Simulation summary

V4MoN5 [#166]; MACE-MPA-0 (machine-learned potential); enthalpy of formation: -0.87 eV atom⁻¹
HfTi2ZrO8 [#47]; DFT (PBEsol); enthalpy of formation: -3.26 eV atom⁻¹
Mo6TlTe8 [#148]; vdW-DF-cx; enthalpy of formation: -0.17 eV atom⁻¹
Ag3Ni3Sn2 [#187]; MACE-MPA-0 (machine-learned potential); enthalpy of formation: 0.06 eV atom⁻¹